Mo3NbS8 (space group P-6m2) by rev-vdW-DF2 -> near-Fermi-level density of states (DOS, window half-width ≈ 0.4 eV) 0.204 states/eV per atom
Na4Cr4PAs3 (space group Pmm2) by PBEsol -> near-Fermi-level density of states (DOS, window half-width ≈ 0.4 eV) 0.514 states/eV per atom, spin polarization around the Fermi energy -12.33 %, maximum local spin moment 2.057 μB